ωB97X-D3(BJ) gives the product complex (PC) for the ligand exchange HfH(CH3O)3(g) + AlH3(g) → HfH2(CH3O)2(g) + AlH2(CH3O)(g) (singlet) a Hf-O bond length (bond that breaks during the reaction) of 2.16 Å, a Mayer bond order (MBO) of the Hf–O bond cleaved during the reaction of 0.47, an Al-H bond length (bond that breaks during the reaction) of 4.11 Å, a Mayer bond order (MBO) of the Al–H bond cleaved during the reaction of 0.00, a r(Hf–H) for the bond made in the reaction of 1.87 Å and a Mayer bond order of the Hf–H bond formed in the reaction of 0.98.
B3LYP-D4/C-PCM predicts that intermediate 2 of the HfF3-OHf(OH)3 + HF2⁻ reaction in water (Hf–O scission, cluster model of HfO2) (3 further explicit waters, etchant at 1 mol/L, a path on which the metal first binds the new group; at this point: with the bond whole and a new group other than water on the metal) has an internuclear distance of the scissile Hf–O bond to the leaving group of 2.184 Å.
ωB97X-D3(BJ) gives the HfH3(CH3O) + SiH4 → HfH4 + SiH3OCH3 ligand-exchange transition state in the gas phase (singlet path) a distance between the Hf and O atoms of the bond being broken of 2.07 Å, a Mayer bond order of the breaking Hf–O bond of 0.60, a distance between the Si and H atoms of the bond being broken of 1.64 Å, a Mayer bond order of the breaking Si–H bond of 0.55, a forming Hf–H bond length of 1.98 Å and a forming-bond Hf-H Mayer BO of 0.39.
B3LYP-D4/C-PCM gives the 3rd TS of Hf-O scission in HfO2 wet etching (etchant H3PO4, water solvent, cluster model Hf(OH)3-OHf(OH)3) (no further explicit waters, etchant at 1 mol/L, a path on which the metal first binds the new group; at this point: H transfer) an internuclear distance of the scissile Hf–O bond to the leaving group of 2.124 Å and a magnitude of the imaginary wavenumber of 630 1/cm.
ωB97X-D3(BJ) predicts that the gas-phase reaction Hf(CH3O)Cl3 + CH3OH → Hf(CH3O)2Cl2 + HCl has a length of the new hafnium–oxygen bond in the first reaction product of 1.89 Å, a Mayer bond order of the first product's new hafnium–oxygen bond of 1.10, a partial atomic charge (Hirshfeld) on Hf in product 1 of 0.77 e, a H–Cl internuclear separation for the new bond in the second-listed product of 1.28 Å and a MBO of the newly formed H–Cl bond in product 2 of 0.99.
ωB97X-D3(BJ) predicts that the gas-phase reaction HfH2(CH3O)2 + H2 → HfH3(CH3O) + CH3OH has a Hf–O interatomic distance for the bond that reacts in the first reactant of 1.91 Å, a Hf–O Mayer bond order in the first reactant (reacting bond) of 1.07, a q(Hf) (Hirshfeld, reactant 1) of 0.74 e, an interatomic distance of the second reactant's H–H bond involved in the reaction of 0.76 Å and a H-H Mayer bond order (reacting bond, second reactant) of 1.00.